Computed values

hexagonal WC (space group P-6m2), on the lattice of WN by GGA-PBE -> avg. NN distance r_NN 2.205 Å, mean C-site bond distance (CN = 6) 2.205 Å
AuFeOTe (space group Cmme), -2.25% biaxial strain in the (001) plane, other dimensions held by GGA-PBE -> avg. NN distance r_NN 2.403 Å, shortest Te–neighbor distance in the first coordination shell 2.894 Å, longest Te bond length in the first coordination shell 2.894 Å